Computed values

The reaction B-O-H* + ZrCl4 → B-O-ZrCl3* + HCl (next cycle's ligand exchange; following O-H* + BCl3 → O-BCl2* + HCl and then O-BCl2* + H2O → O-BCl(OH)* + HCl and then O-BCl(OH)* + H2O → O-B(OH)2* + HCl; the grafted B is bonded to one O of the surface) on α-cristobalite SiO2(101) surface with 4.9 single silanol groups/nm² (cell area 1.63 nm²) was studied in HSE06-D3(BJ)//r2SCAN+rVV10, where its theoretical thin-slab band gap including surface states before the reaction equals 7.70 eV, its energy of the slab's highest occupied state with respect to vacuum prior to reaction equals -8.97 eV, its slab ε_LUMO referenced to the vacuum level (before reaction) equals -1.27 eV, its theoretical thin-slab band gap with surface states for the activated complex equals 5.72 eV, its theoretical final-state band gap Eg of the thin slab (with surface states, without any gas-phase product) equals 5.88 eV and its ε_HOMO of the product slab relative to the vacuum level after removal of any volatile product equals -8.82 eV.

The reaction N-AlH2(NMe3)* + NH3 → N-AlH(NH2)(NMe3)* + H2 (co-reactant's ligand exchange; following N-H* + AlH3(NMe3) → N-AlH2(NMe3)* + H2; the grafted Al is bonded to one N and two NH2 of the surface) on NH2/H-terminated AlN(10-10) (one NH2 per surface Al, one H per surface N) (cell area 0.93 nm²) was studied in HSE06-D3(BJ)//r2SCAN+rVV10, where its theoretical thin-slab band gap including surface states before the reaction equals 4.59 eV, its energy of the slab's highest occupied state with respect to vacuum prior to reaction equals -5.28 eV and its slab ε_LUMO referenced to the vacuum level (before reaction) equals -0.69 eV.

Within HSE06-D3(BJ)//r2SCAN+rVV10, the etch step (*Si)3Si(OH) + HF(g) + HF(g) → (*Si)3SiF + HF(g) + H2O(g) (HF replacing OH, with a second HF as the proton's relay) on slab of Si(111) in which every first-layer atom is bonded to one OH (cell area 1.15 nm²) (remark: its k-points omit Γ, so the gap may be too wide) is found to have a theoretical band gap of the thin slab before the reaction step, including surface states of 1.74 eV, an energy of the highest occupied state of the initial slab, referenced to vacuum of -4.91 eV, a position of the slab's lowest empty level prior to reaction, with the vacuum level set to zero of -3.17 eV, a theoretical electronic band gap of the thin slab in the transition structure, with surface states included of 1.75 eV, a theoretical electronic gap of the thin product slab (surface states included, no gas-phase products present) of 1.74 eV and a position of the slab's highest occupied electronic level after the step and loss of any gaseous product (vacuum level set to zero) of -5.12 eV.